Computed values

According to LAK on r²SCAN geometries, a Zn atom (with a share of the trapped electrons; neighbours O at 1.92 and 2.07 Å; nearest metal Zn at 2.42 Å; 2.49 Å from the defect) at interstitial H (charge -1; as a hydroxyl; nearest metals Zn at 2.5 Å, Zn at 2.5 Å, Zn at 2.6 Å, Zn at 2.6 Å and Zn at 2.9 Å) in a-GaZnO (Ga:Zn = 1:5) (remark: such values missed their lab check; a learned potential made the glass; it may ionize in a larger cell; metals trap two of the electrons, and in HSE06 such forms are almost never as stable as charge +1; includes a lasting rearrangement of the glass) has a C_Q (e²qQ/h) of ⁶⁷Zn of 37.4 MHz and an asymmetry parameter η of the electric field gradient tensor of 0.61.
At the LAK on r²SCAN geometries level, a Zn atom (bonded to 3 O; to 4 O without the defect; 1.93 Å from the defect) at an O vacancy holding one H (charge -1; as H on metal; the missing O was bonded to 1 Ga and 3 Zn; nearest metals Zn at 1.7 Å, Ga at 1.9 Å, Zn at 1.9 Å, Zn at 2.0 Å and Zn at 3.5 Å) in a-GaZnO (Ga:Zn = 1:2) (remark: such values missed their lab check; a learned potential made the glass; it may ionize in a larger cell; metals trap two of the electrons, and in HSE06 such forms are almost never as stable as charge +1; the sign means little, as η is near 1) shows a C_Q (e²qQ/h) of ⁶⁷Zn of -16.1 MHz.
At the r²SCAN with semicore states level, a Zn atom (bonded to 4 O at 1.93 to 2.03 Å) in a-InZnO (In:Zn = 1:3) (melt-quench model no. 6, without defects) (remark: such values missed their lab check; a learned potential made the glass) shows a C_Q (e²qQ/h) of ⁶⁷Zn of 26.4 MHz.
At the HSE06 on r²SCAN geometries level, a Zn atom (bonded to 4 O; 2.49 Å from the defect) at interstitial H (charge -1; as a hydroxyl; nearest metals Zn at 2.5 Å, Zn at 2.5 Å, Zn at 2.6 Å, Zn at 2.7 Å and In at 2.9 Å) in a-InZnO (In:Zn = 1:5) (remark: such values missed their lab check; a learned potential made the glass; it may ionize in a larger cell; metals trap two of the electrons, and in HSE06 such forms are almost never as stable as charge +1; includes a lasting rearrangement of the glass) shows a C_Q (e²qQ/h) of ⁶⁷Zn of -21.7 MHz.
According to r²SCAN, a Zn atom (bonded to 4 O; 3.34 Å from the defect) at an O vacancy (charge +2; the missing O was bonded to 2 In and 2 Zn; nearest metals Zn at 2.2 Å, In at 2.5 Å, Zn at 2.6 Å, In at 2.6 Å and Zn at 3.3 Å) in a-InZnO (In:Zn = 1:2) (remark: such values missed their lab check; a learned potential made the glass) has a C_Q (e²qQ/h) of ⁶⁷Zn of 22.9 MHz and an asymmetry parameter η of the electric field gradient tensor of 0.87.
At the r²SCAN level, a Zn atom (bonded to 5 O; 3.86 Å from the defect) at an O vacancy (charge 0; the missing O was bonded to 3 In and 1 Zn; nearest metals Zn at 1.6 Å, In at 2.1 Å, In at 2.3 Å, In at 2.8 Å and In at 2.9 Å) in amorphous In-Ga-Zn oxide (In:Ga:Zn = 5:1:6) (remark: such values missed their lab check; a learned potential made the glass) shows a C_Q (e²qQ/h) of ⁶⁷Zn of 30.3 MHz and an asymmetry parameter η of the electric field gradient tensor of 0.25.
According to LAK on r²SCAN geometries, a Zn atom (bonded to 4 O at 1.89 to 2.12 Å) in amorphous 1:3:6 indium-gallium-zinc oxide (melt-quench model no. 7, without defects) (remark: such values missed their lab check; a learned potential made the glass) has a C_Q (e²qQ/h) of ⁶⁷Zn of -22.3 MHz.